Simulation summary

| compound | symmetry | system | functional | remark | result |
|---|---|---|---|---|---|
| hydroxylated monoclinic HfO2(-111), with 2.3 terminal OH and 2.3 bridging OH per nm² | - | reaction O-Si(OEt)3* + H2O → O-Si(OH)(OEt)2* + EtOH (co-reactant's ligand exchange; following O-H* + Si(OEt)4 → O-Si(OEt)3* + EtOH; the grafted Si is bonded to two O of the surface), 1.31 nm² cell | r2SCAN+rVV10 | - | Bader charge of the reacting Hf atom at the transition state 2.75 e; Bader charge of the reacting Si atom at the transition state 3.31 e; Bader charge of the reacting H atom at the transition state 0.64 e |
| parallel bilayer of GaSe-type AlSe on GaSe in AbbA CaaC stacking | - | anion positions in capital letters, lowest plane first, strained to remove the lattice mismatch | rev-vdW-DF2 with spin-orbit coupling | not checked against measurements | valence band edge Ev relative to the upper vacuum level (at fractional position 0.14 along the line from Γ to K) -5.667 eV; VBM weight on layer 1 from the bottom 62 %; VBM weight on layer 2 from the bottom 38 %; E_CBM(M) − E_vac (top side) -4.121 eV; layer-projected weight of the conduction band minimum (CBM) on layer 1 from the bottom 36 %; layer-projected weight of the conduction band minimum (CBM) on layer 2 from the bottom 64 % |
| a-In–Ga–Zn–O with cation ratio In:Ga:Zn = 2:2:1 | - | O atom (of a hydroxyl; neighbours Zn at 1.99 Å (which has 4 O), In at 2.12 Å (6 O), In at 2.55 Å (6 O); H at 0.985 Å; 0.98 Å from the defect) at interstitial H (charge +1; as a hydroxyl; nearest metals Zn at 2.5 Å, Zn at 2.7 Å, Ga at 2.8 Å, In at 2.8 Å and In at 2.9 Å) | r2SCAN with half a core hole | such values missed their lab check; a learned potential made the glass | ΔE_onset (O K-edge XAS, relative to the same atom without the defect) 2.30 eV; O K-edge NEXAFS centroid shift referenced to the same atom without the defect 1.52 eV |
| hydroxyl-covered m-ZrO2(-111) bearing 4.5 bridging OH/nm² | - | ordered monolayer of the silanetriol C18H40O3Si (O-H* + R-Si(OH)3 → O-Si(OH)2R* + H2O, R = octadecyl), surface density 4.51 molecules per nm², 2 in each cell | BEEF-vdW on rev-vdW-DF2 geometries | this kind of calculation missed its lab check; such changes were mostly too negative; the silanes aren't cross-linked; includes a rearrangement of the surface | Φ_coated − Φ_uncoated (step in E_vac at zero band bending) 0.78 eV |
| CuI* → Cu* + I* step on aluminum-terminated θ-CuAl2(001) carrying an extra 15.7 adsorbed Al per nm² | - | A = 1.46 nm² | rev-vdW-DF2 | this method puts whole depositions too far uphill; the surface itself rearranges; it may split as it lands; an adsorbed state may be short-lived | reaction energy for separately adsorbed reactants and products -0.15 eV |
| platinum dialuminide | #225 | free-standing 0.63 nm thick (110) film, 3-atomic-layer-thick film | RPBE on rescaled r2SCAN geometries | - | density of states at the Fermi level 0.550 states/(eV atom) |
| one Cl atom replacing one O atom in a-InGaZnO4 cooled at a rate of 270 K ps⁻¹ | - | O site originally coordinated by Ga (1.84 Å), two Zn (2.05 and 2.18 Å) and In (2.14 Å) | HSE06 (relaxed in HSE06) | a learned potential made the glass; not checked against measurements; one site in one model; one of its charges may have a lower form; includes a lasting rearrangement of the glass | transition level (-/+) below Ec -0.65 eV |
| additional gallium atom in the amorphous ZrO2 matrix | - | +1 charge state, Fermi level at the middle of the gap, averaged over supercells using the most stable site in each | r2SCAN+rVV10 on r2SCAN geometries | not checked against measurements; a learned potential made the glass | solution energy with bulk gallium as the reference state 0.12 eV; solution energy referenced to the isolated Ga atom -2.92 eV |
| gas-phase reaction [Ga(SiH3)3]2 → 2 Ga(SiH3)3 | - | - | a collision-limit estimate on ωB97M-V//PBE0-D3(BJ) | not checked against measurements | log10 of an upper bound on the high-pressure rate constant in s⁻¹ at 200 °C 9.8; log10 of an upper bound on the high-pressure rate constant in s⁻¹ at 300 °C 11.4; log10 of an upper bound on the high-pressure rate constant in s⁻¹ at 400 °C 12.6 |
| a-In–Ga–Zn–O with cation ratio In:Ga:Zn = 1:4:1 | - | O atom (neighbours Ga at 1.86 Å (which has 4 O), Zn at 1.90 Å (4 O), Ga at 1.98 Å (4 O); 2.57 Å from the defect) at an O vacancy (charge +1; the missing O was bonded to 2 Ga and 1 Zn; nearest metals Ga at 1.7 Å, Ga at 2.5 Å, Zn at 2.6 Å, Ga at 2.9 Å and Ga at 3.5 Å) | HSE06 on r2SCAN geometries | a learned potential made the glass; it may ionize in a larger cell; this form is never the stable one in HSE06 | atomic s spin population ρs in the PAW sphere 0.014 electrons; p-orbital spin population in the atom's PAW sphere 0.034 electrons |
| ordered Hf0.5Zr0.5O2 | #65 | manganese in an interstitial position (Mn_i) | r2SCAN with HSE06 band edges | a lower state may be missing; less sure for a partly filled d or f shell; an unsure finite-size correction; the host's gap may be too narrow | transition level (3+/4+) above Ev 1.80 eV; transition level (3+/4+) below Ec 3.49 eV |
| O vacancy plus added NH near the interface between amorphous HfO2 and the amorphous In2O3 beneath it | - | z = 1.3 Å into amorphous In2O3, with z = 0 at interface 1 | HSE | one site in one model; the passivant doesn't stay bonded at the defect; the defect moves or rebonds away from this site; its depth differs with its charge | net spin magnetic moment in charge state +5 1 μ_B; peak single-atom spin from Hirshfeld population analysis, on N, in the +5 charge state 0.47 μ_B |
| an O vacancy near the interface of SiO2 on the polar faces of 4H-SiC | - | 5.6 Å into the amorphous SiO2 from interface 2, the C face, (000-1), of 4H-SiC against SiO2, total charge 0, reaction: Si-Si + a free H atom → Si• + H-Si, or a bridge of H | r²SCAN | one path at one site in one model; only H's modes are counted; not checked against measurements | zero-point energy correction to the forward activation energy, with hydrogen 0.023 eV; ZPE(TS) − ZPE(initial state), D isotope 0.016 eV; zero-point shift of the backward barrier, protium -0.186 eV; ΔZPE‡_rev (D) -0.132 eV; zero-point energy contribution to ΔE of reaction, with hydrogen 0.209 eV; ΔZPE of reaction for D 0.148 eV |
| a shorted capacitor of tetragonal (P4mm) PbZr0.5Ti0.5O3 (001) between Ni(001) electrodes | - | 17 cation planes thick, ending in PbO, ordered alloy, fcc Ni strained to fit the film, single domain | r2SCAN+rVV10 | not checked against measurements; an interface reacted | ratio of the out-of-plane polarization in the middle of the film to that of the bulk 100 % |
| V_P near the Al2O3/InP(001) interface with In termination | - | IF 1, upper cation-terminated (001) InP face against Al2O3, depth 8.0 Å in InP, NN: 4 In | HISS | one site in one model; the same calculation in HSE06 missed its lab check | U_eff = E(q+1) + E(q−1) − 2E(q) at q = 0 -0.10 eV |
| reaction Mo(PhMe)2(g) + 3 H2(g) → Mo(s) + PhMe(g) + 7/2 C2H4(g) | - | - | RPBE//rev-vdW-DF2 | this method missed its lab check, putting depositions too far uphill | reaction energy from total electronic energies -1.04 eV; ΔG_rxn (200 °C, each gas at 1 bar) -1.79 eV; ΔG_rxn (300 °C, each gas at 1 bar) -2.02 eV; ΔG_rxn (400 °C, each gas at 1 bar) -2.23 eV |
| amorphous ternary oxide containing indium and gallium in a mole ratio of 1 to 2 | - | In atom (with a share of the trapped electrons; neighbours O at 2.09, 2.14 and 2.22 Å; nearest metal In at 2.83 Å; 1.82 Å from the defect) at an O vacancy holding one H (charge -1; as H on metal; the missing O was bonded to 2 In and 2 Ga; nearest metals In at 1.8 Å, Ga at 2.0 Å, In at 2.1 Å, Ga at 2.5 Å and Ga at 3.7 Å) | r²SCAN | not checked against measurements; a learned potential made the glass; metals trap two of the electrons, and in HSE06 such forms are almost never as stable as charge +1; without the cell's charged background, about 0.2 eV higher per unit of positive charge; with the core hole its sign may differ | ΔEB(In 1s, initial state) with respect to the pristine-film In average -0.01 eV; change in the atom's initial-state In 1s binding energy on introducing the defect -0.28 eV |
| (110)-oriented germanium in which every top surface atom carries one H atom | - | etch step (*Ge)(*GeH)2Ge• + SF4(g) → (*Ge)(*GeH)2GeF + SF3(g) (the dangling bond taking F from SF4), in-plane cell area of 1.36 nm² | r2SCAN+rVV10 | not checked against measurements | adsorption energy ΔE_ads of the unreacted species (more negative = more strongly bound) -0.44 eV; final-state energy relative to the separated reactants (products still adsorbed) -1.12 eV |
| amorphous ternary oxide containing gallium and zinc in a mole ratio of 1 to 1 | - | Zn atom (bonded to 4 O; 2.69 Å from the defect) at interstitial H (charge +1; as a hydroxyl; nearest metals Ga at 2.4 Å, Zn at 2.6 Å, Zn at 2.6 Å, Ga at 2.6 Å and Zn at 2.7 Å) | HSE06 on r2SCAN geometries | such values missed their lab check; a learned potential made the glass | ⁶⁷Zn quadrupolar coupling constant C_Q -13.7 MHz |
| IrCl(CO)3 adsorbed on Si-terminated IrSi(011) (axes b < a < c) precovered with 19.1 Ir per nm² | - | 1.57 nm² cell | optB88-vdW//rev-vdW-DF2 | the same calculation in rev-vdW-DF2 missed its lab check on clean surfaces; an adsorbed state may be short-lived; it may split as it lands | E_ads (negative if bound) -3.52 eV |
| a-In–Ga–Zn–O with cation ratio In:Ga:Zn = 3:2:1 | - | metal atom (of those within 4 Å) whose 1s level changes most at an O vacancy (charge +2) | HSE06 ΔSCF on r2SCAN geometries | not checked against measurements; a learned potential made the glass; without the cell's charged background, about 0.2 eV higher per unit of positive charge; some sites include a lasting rearrangement of the glass | Ga 2p ⟨ΔEb⟩ over 9 Ga sites (zero at the mean Ga binding energy of the film without defects) 0.36 eV; minimum Ga 2p core-level shift (CLS) across 9 Ga sites, referenced to the mean Ga binding energy in the defect-free film -0.71 eV; XPS binding-energy shift of Ga 2p from the gallium average in the defect-free film (highest value among 9 sites where the probed atom is Ga) 0.94 eV |
| α-cristobalite SiO2(101) with 4.9 single silanols per nm² | - | band of the symmetric Si-C stretch of CH3 bonded to Si (mixed with the symmetric Si-O stretch of O bonded to two Si; one mode per cell) at the reacting site before the step O-SiMe3* + Sn(NMe2)4 → O-Sn(NMe2)3* + SiMe3(NMe2) (earlier: SiMe3(NMe2) binds at O-H and loses NMe2 as HNMe2), 1.6 nm² cell | r2SCAN+rVV10 | - | mean bond distance of the stretching bonds 1.860 Å; axial component of the bond's Cartesian interatomic force constant 15.3 eV/Å² |
| BAs (F-43m) with Cd on 1.56% of the B sites (5.7×10²⁰ cm⁻³) | - | periodic array of neutral dopants, at the undoped r2SCAN lattice, no spin-orbit coupling | LAK on r2SCAN geometries | not checked against measurements; its carriers are neither clearly free nor bound | energy shift of the bottom of the conduction band on doping, with the cores of the host atoms lined up 0.031 eV; spectral weight retained by the conduction band edge 97 %; CBM weight on Cd 0.9 % |
| the first intermediate in the aqueous cleavage of the Si-Si bond of Si(OH)3-Si(SiH3)3 (a cluster model of silicon) by HF | - | 3 further explicit waters, etchant at 1 mol/L, associative path; at this point: adduct | B3LYP-D4/C-PCM | - | r(Si–Si_leaving) 2.358 Å; internuclear separation R(Si–F) of the new bond 1.766 Å; angle between the newly bound group and the leaving group at the reaction center 89 ° |